[SevenNet-0 (machine-learned potential)] LaSeO3F [P-1], -3% uniaxial strain along [001]: E(ε) − E(0) = 8.321 meV/atom, uniaxial tensile stress (negative in compression) = -2.824 GPa
[MS-PBEl] ZrFeRhGa [#216], +1.5% (001) biaxial strain, out-of-plane dimension fixed: E(ε) − E(0) = 8.969 meV/atom, average in-plane normal stress (+ tensile, − compressive) = 6.503 GPa
[CHGNet 0.3.0+D3(BJ) (machine-learned potential)] 3R-MoS2 [#160], (0001) in-plane biaxial strain of -1.6%: E(ε) − E(0) = 6.903 meV/atom, average in-plane normal stress (+ tensile, − compressive) = -3.748 GPa
[DFT (r2SCAN)] SiC [#44], (100) in-plane biaxial strain of -0.8%: E(ε) − E(0) = 2.468 meV/atom, average in-plane normal stress (+ tensile, − compressive) = -4.542 GPa
[PET-MAD-S 1.6+D3(BJ) (machine-learned potential)] H6O2ICl [#160], (0001) in-plane biaxial strain of -3%: E(ε) − E(0) = 2.423 meV/atom, average in-plane normal stress (+ tensile, − compressive) = -0.837 GPa
[PET-OMat-S (machine-learned potential)] CN [#58], (010) in-plane biaxial strain of -3%: E(ε) − E(0) = 35.27 meV/atom, average in-plane normal stress (+ tensile, − compressive) = -28.79 GPa
[PET-OMAD-S (machine-learned potential)] Zn4AsPN6 [#8], (010) in-plane biaxial strain of +1%: E(ε) − E(0) = 2.199 meV/atom, average in-plane normal stress (+ tensile, − compressive) = 3.220 GPa
[DFT (r2SCAN)] ordered Ga0.2Al0.8P [#82], (110) in-plane biaxial strain of -0.5%: E(ε) − E(0) = 0.539 meV/atom, average in-plane normal stress (+ tensile, − compressive) = -0.846 GPa
[optB88-vdW] CsLiGeF6 [P312], +1.5% biaxial strain in the (0001) plane: E(ε) − E(0) = 1.266 meV/atom, average in-plane normal stress (+ tensile, − compressive) = 0.788 GPa
[DFT (PBEsol)] CdCN2 [#166], +1.5% [1-100] uniaxial strain, lateral dimensions fixed: E(ε) − E(0) = 0.931 meV/atom, uniaxial tensile stress (negative in compression) = 1.723 GPa
[SevenNet-0 (machine-learned potential)] ordered In0.75Ga0.25P0.75As0.25 [#38], +3% (001) biaxial strain, out-of-plane dimension fixed: E(ε) − E(0) = 16.93 meV/atom, average in-plane normal stress (+ tensile, − compressive) = 3.272 GPa
[PET-OMat-S (machine-learned potential)] ordered Ba1.5Sr0.5Ag2Se3 [#8], (100) in-plane biaxial strain of -0.5%: E(ε) − E(0) = 0.318 meV/atom, average in-plane normal stress (+ tensile, − compressive) = -0.365 GPa
[DFT (r2SCAN)] ordered Mg0.25Zn0.75Se0.5Te0.5 [#156], -3.6% (0001) biaxial strain, out-of-plane dimension fixed: E(ε) − E(0) = 27.58 meV/atom, average in-plane normal stress (+ tensile, − compressive) = -4.971 GPa
[PET-OMAD-S (machine-learned potential)] ordered Ta0.5Nb0.5Co2Al3 [#139], (100) in-plane biaxial strain of +1%: E(ε) − E(0) = 2.343 meV/atom, average in-plane normal stress (+ tensile, − compressive) = 2.836 GPa
[HISS] Si6GeCSn4 [#5], +2.4% (001) biaxial strain, out-of-plane dimension fixed: E(ε) − E(0) = 15.36 meV/atom, average in-plane normal stress (+ tensile, − compressive) = 4.391 GPa
[DFT (PBEsol)] LaNbO4 [#88], -1.5% strain applied along the [001] axis: E(ε) − E(0) = 1.282 meV/atom, uniaxial tensile stress (negative in compression) = -1.989 GPa
[DFT (r2SCAN)] Zr3GeO8 [I-42m], +1.5% shear strain between [001] and [110]: E(ε) − E(0) = 0.218 meV/atom, shearing stress (τ) = 0.428 GPa
[DFT (PBEsol)] NbW2Mo9 [Immm], +1.5% biaxial strain in the (010) plane (remark: doubtful): E(ε) − E(0) = 9.643 meV/atom
[DFT (PBEsol)] RbKCaSnO4 [#10], (001) in-plane biaxial strain of -1.5%: E(ε) − E(0) = 4.367 meV/atom, average in-plane normal stress (+ tensile, − compressive) = -3.148 GPa
[PET-OMat-S (machine-learned potential)] ordered Ge0.5Si2.5N4 [#216], +1.6% strain applied along the [111] axis: E(ε) − E(0) = 4.414 meV/atom, uniaxial tensile stress (negative in compression) = 10.20 GPa
[DFT (PBEsol)] ordered BeZn1.5Cd0.5SeTe2 [#5], -2% strain applied along the [100] axis: E(ε) − E(0) = 1.490 meV/atom, uniaxial tensile stress (negative in compression) = -0.937 GPa
[DFT (r2SCAN)] wurtzite AlN, (11-20) in-plane biaxial strain of -2.4%: E(ε) − E(0) = 16.29 meV/atom, average in-plane normal stress (+ tensile, − compressive) = -10.16 GPa
[MACE-MPA-0 (machine-learned potential)] L12 Fe3Pt [Pm-3m], +3% biaxial strain in the (111) plane, other dimensions held: E(ε) − E(0) = 27.38 meV/atom, average in-plane normal stress (+ tensile, − compressive) = 10.61 GPa
[DFT (r2SCAN)] ordered Ga0.5Al0.5As0.5Sb0.5 [#160], (0001) in-plane biaxial strain of -2%: E(ε) − E(0) = 9.182 meV/atom, average in-plane normal stress (+ tensile, − compressive) = -2.847 GPa